Computed values

pristine (0001) facet of α-phase Al2O3, surface Al atom (bonded to 3 O, and to F of the adsorbate; 0.2 Å above the adsorbate-free surface's top heavy atom) beside intact adsorbed CH2F2, coverage = 0.73/nm2
functional: r2SCAN ΔSCF on r2SCAN+rVV10 geometries
remark: its lab check passed, but had no case like this
aluminum 2p3/2 core-electron binding energy shift (ΔCEBE) from the same level in the substrate: 0.27 eV
initial-state component of the Al 2p3/2 binding energy shift with respect to the substrate line: -0.24 eV
Al 2p3/2 final-state shift vs. the substrate line: 0.51 eV